Simulation summary

crystal	space group	system	method	energy difference ΔE with respect to the unstrained lattice [meV per atom]	average in-plane stress (tensile positive) [GPa]
perovskite potassium nickel trifluoride	Pm-3m	+1.6% (001) biaxial strain, out-of-plane dimension fixed	CHGNet 0.3.0+D3(BJ) (machine-learned potential)	2.598	1.838